Calculated properties

YbSe2 (P4/nmm, #129), (100) face, outermost layer half a plane of YbSe2, subsurface YbSe2
functional: r2SCAN meta-GGA
surface energy σ: 0.7 J m-2

ZrRh (Pnma, #62), (100) face, outermost layer Rh, subsurface Zr
functional: r2SCAN meta-GGA
electron work function: 4.0 eV

B2S2O9 (C2, #5), (001) face, outermost layer O, subsurface SO, from the bulk band edges
functional: HSE06 hybrid DFT
ionisation energy: 10.8 eV

AlVO4 (C2/m, #12), (010) face, outermost layer AlVO4, subsurface AlVO4
functional: r2SCAN meta-GGA
out-of-plane displacement of outer vanadium atoms (positive away from the slab centre): -0.11 Å
out-of-plane displacement of outer aluminum atoms (positive away from the slab centre): -0.09 Å

half-Heusler TaCoSn, (100) face, outermost layer half a plane of Co, subsurface TaSn, from the bulk band edges
functional: r2SCAN meta-GGA
ionisation energy: 4.4 eV

Ti0.5Nb1.5GaC (P6_3/mmc, #194), randomly substituted solid solution
functional: r2SCAN meta-GGA
average Ti–C nearest-neighbor distance: 2.13 Å
average Nb–C nearest-neighbor distance: 2.18 Å

Mg2HgSe3 (Cc, #9), Li_{Hg}, at the defect's most favorable μ limit
functional: r2SCAN+rVV10 with HSE06 band edges
remark: further charges may be stable
E_form at the VBM (q = +1): 1.38 eV
E_form at the VBM (q = 0): 0.94 eV
E_form at the VBM (q = -1): 1.46 eV

BeAl2SiN4 (I-42m, #121), V_{Be}
functional: r2SCAN with HSE06 band edges
spectral width of the emission at T = 300 K (e⁻ capture, initial q = -1): 0.62 eV

CoTa2S5 (Cmcm, #63)
functional: r2SCAN+rVV10
monolayer electron affinity: 5.59 eV
layer height h from lowest to highest nucleus: 4.18 Å
monolayer strain on release from the crystal: 0.0 %
bulk interlayer spacing: 6.18 Å
closest atomic contact between neighboring layers: 3.56 Å

I-Cu2WS4, Co_{Cu}
functional: r2SCAN+rVV10 with HSE06 band edges
remark: further charges may be stable
no. of unpaired e⁻ (charge +1): 3
no. of unpaired e⁻ (charge 0): 2
no. of unpaired e⁻ (charge -1): 1

ScVO4 (Cmcm, #63), v_{O}, 8f site at (0, 0.24, 0.04), most favorable growth conditions for the defect
functional: r2SCAN with HSE06 band edges
remark: further charges may be stable
E_form at the VBM (q = +2): -3.09 eV
E_form at the VBM (q = +1): -0.84 eV
E_form at the VBM (q = 0): 2.84 eV

YAuGe (P6_3mc, #186), (10-12) face, outermost layer Au, subsurface Ge and 2 Y and, on the other side, outermost layer Ge, subsurface Au and 2 Y
functional: r2SCAN meta-GGA
averaged surface energy E_surf: 1.14 J m-2
mean tensile surface stress averaged over in-plane directions: 1.1 N/m

SrLaAgSeS2 (Cmcm), (001) surface, ending in half a plane of SrAgSe over S
functional: r2SCAN+rVV10
out-of-plane displacement of outer strontium atoms (positive away from the slab centre): -0.98 Å
out-of-plane displacement of outer selenium atoms (positive away from the slab centre): 0.09 Å
out-of-plane displacement of outer silver atoms (positive away from the slab centre): -0.16 Å

Al2GeSe (I-42d, #122), (110) face, outermost layer Al2GeSe, subsurface Al2GeSe, from the bulk band edges
functional: r2SCAN meta-GGA
ionisation energy: 5.3 eV

ScMn0.722Ag0.278Ge (P-62m, #189), randomly substituted solid solution
functional: r2SCAN meta-GGA
enthalpy of mixing: 13.4 meV atom⁻¹
alloy interaction parameter: 0.201 eV per shared site
mass density: 5.88 g/cm^3
volume expansion relative to Vegard's rule: 0.4 %

SrSn2I6 (C2/m, #12)
functional: r2SCAN+rVV10
theoretical monolayer bandgap Eg: 2.61 eV
theoretical lowest single-layer direct bandgap: 2.78 eV
theoretical monolayer band gap with spin-orbit coupling: 2.46 eV

21R-SiC (R3m), C vacancy, site 3a at 0 0 0.13
functional: DD-RSH-CAM
Ec − ε(+/2+): 1.04 eV
ε(0/+) − Ev: 2.16 eV
Ec − ε(0/+): 0.80 eV

Fr3Lu(PO4)2 (P-3m1, #164), Cl_{O}, Wyckoff position 2d (1/3, 2/3, 0.87)
functional: r2SCAN with HSE06 band edges
no. of unpaired e⁻ (charge +1): 0.00
no. of unpaired e⁻ (charge 0): 1
no. of unpaired e⁻ (charge -1): 0.00

LaAg3Al2 (P6/mmm, #191), (10-10) face, outermost layer half a plane of LaAg, subsurface Al
functional: r2SCAN meta-GGA
electron work function: 3.0 eV

SrZnF4 (I41/a), (101) surface, ending in F over Zn, from the bulk band edges
functional: HSE06 hybrid DFT
ionisation energy: 10.0 eV

Sr2Nb5O9 (P4/mmm, #123), (100) face, outermost layer Nb4O5, subsurface Sr2NbO4 and, on the other side, outermost layer Sr2NbO4, subsurface Nb4O5
functional: r2SCAN meta-GGA
averaged surface energy E_surf: 1.33 J m-2
mean tensile surface stress averaged over in-plane directions: 2.2 N/m

Sc0.5Hf0.5Al3 (Pm-3m), random alloy
functional: r2SCAN meta-GGA
ΔHf: -0.5 eV per atom

olivine-type Mg2SiS4 (Pnma, #62), N_{S}, crystallographic site 4c, frac. coords. [0.07, 0.25, 0.74]
functional: r2SCAN with HSE06 band edges
remark: further charges may be stable
spectral width of the emission at T = 300 K (e⁻ capture, initial q = 0): 0.55 eV

Sr2RuRhSi2 (P-4m2, #115), (001) face, outermost layer Sr, subsurface Si
functional: r2SCAN meta-GGA
surface energy σ: 0.3 J m-2

CuAu-type InGaAs2, V_{Ga}-Te_{As} complex, ordered alloy structure
functional: HSE06 hybrid DFT
remark: shallow levels aren't counted
upper limit of the stable charge-state range: -1 e
minimum stable charge: -2 e

Bi3SbTe6 (R-3m, #166), (0001) face, outermost layer 4 Te, subsurface Bi3Sb
functional: r2SCAN+rVV10
surface energy σ: 0.2 J m-2

Eu2CdAs2 (Cmc21), (001) surface, ending in Eu over Eu and As and, on the other side, ending in Cd over As
functional: r2SCAN+rVV10
averaged surface energy E_surf: 0.83 J m-2
mean tensile surface stress averaged over in-plane directions: 0.1 N/m

Mo3Al8 (C2/m, #12)
functional: r2SCAN meta-GGA
ΔHf: -0.4 eV per atom

YMgAl0.476In0.524 (P-62m), random alloy
functional: r2SCAN meta-GGA
cell volume per atom: 25 Å³/atom

In7AlP8 (F-43m, #216), V_{Al}
functional: HSE06 hybrid DFT
remark: further charges may be stable
ε(3-/+) − Ev: 1.16 eV
Ec − ε(3-/+): 0.54 eV

RhIn2 (P4/mmm, #123), (111) face, outermost layer RhIn2, subsurface RhIn2
functional: r2SCAN meta-GGA
out-of-plane displacement of outer indium atoms (positive away from the slab centre): 0.20 Å
out-of-plane displacement of outer rhodium atoms (positive away from the slab centre): -0.14 Å

HfS2 (P2_1/m, #11), (100) face, outermost layer 2 S, subsurface Hf, from the bulk band edges
functional: HSE06 hybrid DFT
electron affinity: 4.5 eV